First-principles data

| compound | symmetry | functional | remark | net magnetic moment [μB/atom] |
|---|---|---|---|---|
| monoclinic CaYTi2O6 | P21 | r2SCAN+U | - | 0.1 |
| NaVN2 | I-42d | PBE | - | 0.0 |
| orthorhombic VPtSi | Pnma | r2SCAN | - | 0.0 |
| triclinic Na2Mg(SO3)2·2H2O | P-1 | HSE06+D3 | - | 0.0 |
| hexagonal Mg2CoNi3 | P63/mmc | r2SCAN | - | 0.4 |
| Cu3InI6 | P31m | r2SCAN+rVV10 | - | 0.0 |
| trigonal TlGa(SeO4)2 | P321 | r2SCAN | - | 0.0 |
| EuAuGa3 | I4mm | r2SCAN | - | 0.0 |
| rhombohedral RbFeCl4 | R-3m | r2SCAN+U+rVV10 | - | 0.0 |
| Dy2Mg3Ge3 | P63/mmc | r2SCAN | 4f moments left out | 0.0 |
| hexagonal Zr6NiTe2 | P-62m | r2SCAN | - | 0.0 |
| tetragonal LaNiSi | I41md | PBE | - | 0.0 |
| monoclinic MgAl2S4 | Pc | r2SCAN | - | 0.0 |
| orthorhombic YPb | Pnma | r2SCAN | - | 0.0 |
| defect chalcopyrite HgGa2Se4 | - | r2SCAN | - | 0.0 |
| Mn2Ni4InSn | R-3m | r2SCAN | - | 1.1 |
| orthorhombic ZrTiPt2Si2 | Pmn21 | r2SCAN | - | 0.0 |
| monoclinic CsTlP2S6 | C2 | r2SCAN+rVV10 | - | 0.0 |
| tetragonal TlAgCdSe2 | I-4m2 | r2SCAN+rVV10 | - | 0.0 |
| orthorhombic NiGa3 | Cmmm | r2SCAN | - | 0.0 |
| trigonal FeRuF6 | P321 | r2SCAN+rVV10 | - | 0.0 |
| orthorhombic LiFeS2 | Pna21 | r2SCAN+rVV10 | - | 0.0 |
| monoclinic Cs2KAs | P21/m | r2SCAN+rVV10 | - | 0.0 |
| Lu2SeF4 | P42/mnm | r2SCANh | - | 0.0 |